formula	symmetry	functional	remark	ω_max(Γ) [cm^-1]
Fe₂Pt₃	Fdd2	GGA-PBEsol	without LO-TO splitting	232